{"formula": "In5P2As3", "sg": "#160", "xc": "PET-MAD-S 1.6 (machine-learned potential)", "volume per atom [Å^3/atom]": 27.3}
{"formula": "B2 CoFe(110) surface", "case": "thickness t = 5.9 Å", "xc": "vdW-DF", "calculated bandgap energy [eV]": 0.00, "experimental value": "bulk CoFe (phase not stated): band gap = 0 eV (metallic, no gap)"}
{"formula": "CaAl2Ge2(10-11) surface", "sg": "#164", "case": "thickness t = 13.0 Å", "xc": "GGA-PBE", "density of states within about 0.2 eV of the Fermi energy [states/eV per atom]": 0.068}
{"formula": "CuGaS2(11-20) surface", "sg": "#156", "case": "thickness t = 7.5 Å", "xc": "GGA-PBEsol", "valence band maximum below the vacuum level [eV]": 5.24}
{"formula": "Na2Zn(101) surface", "sg": "#140", "case": "thickness t = 4.5 Å", "xc": "GGA-PBE", "avg. NN distance r_NN [angstrom]": 2.904, "vertical distance between the film's topmost and bottommost nuclei [angstrom]": 3.187, "shortest interatomic distance [angstrom]": 2.500}
{"formula": "InAl2P3", "sg": "Imm2", "case": "(100) surface, 4.0 Å film", "xc": "r2SCAN meta-GGA", "avg. NN distance r_NN [angstrom]": 2.321, "vertical distance between the film's topmost and bottommost nuclei [angstrom]": 2.372, "shortest interatomic distance [angstrom]": 2.282}
{"formula": "Hf3TaS3Se5", "sg": "#6", "case": "2D sheet, layer number N = 1", "xc": "PBE+D3(BJ)", "density of states within about 0.2 eV of the Fermi energy [states/eV per atom]": 0.294}
{"formula": "Sc4AlN5(110) surface", "sg": "#139", "case": "thickness t = 4.5 Å", "xc": "GGA-PBE", "calculated bandgap energy [eV]": 0.79}
{"formula": "Cd2PI", "sg": "#156", "case": "neutral Vac_Cd center (4-fold site), simulation box of 36 atoms", "xc": "revTPSS", "remark": "doubtful: the moment doesn't fit the electron count, so bands are partly filled on this k-mesh", "calculated widest band gap in the vicinity of the Fermi level [eV]": 0.409, "calculated HOMO-LUMO gap [eV]": 0.000}
{"formula": "In3Ga2As3Sb2(11-20) surface", "sg": "#160", "case": "thickness t = 6.5 Å", "xc": "GGA-PBEsol", "valence band maximum below the vacuum level [eV]": 4.81}
{"formula": "4H-SiC", "sg": "#186", "xc": "GGA-PBEsol", "calculated bandgap energy [eV]": 2.11, "experimental value": "band gap = 3.2 eV (4H, 300 K)"}
{"formula": "Au4In7Bi", "sg": "#38", "case": "Sn_In center (site 5 of 5), with 14.3% tin", "xc": "r²SCAN+rVV10", "density of states within about 0.4 eV of the Fermi energy [states/eV per atom]": 0.330}
{"formula": "CaFeOS", "sg": "#186", "case": "neutral Vac_Fe center, simulation box of 32 atoms", "xc": "r²SCAN+rVV10", "remark": "not the ground state", "density of states within about 0.4 eV of the Fermi energy [states/eV per atom]": 0.252, "near-E_F spin polarization [%]": -97.13, "total magnetic moment per cell [μB]": 30, "highest spin magnetic moment among all atomic sites [μB]": 3.269}
{"formula": "2H-WS2", "sg": "P63/mmc", "case": "sheet, 2 layers", "xc": "rev-vdW-DF2", "calculated E_g^dir [eV]": 1.852, "experimental value": "bulk WS2 (P63/mmc): smallest direct gap = 1.98 eV (300 K, A exciton transition energy, exciton binding not added)"}
{"formula": "GeSc2Te3S", "sg": "#44", "xc": "MACE-MPA-0 (machine-learned potential)", "remark": "doubtful: the cell and its end members may not have kept one structure", "ΔE_mix vs. I-4m2 GeSc2Te4 and I-4m2 GeSc2S4 [meV per atom]": 38.34}
{"formula": "MoRuSi", "sg": "F-43m", "xc": "r2SCAN meta-GGA", "E_f [eV atom⁻¹]": -0.29}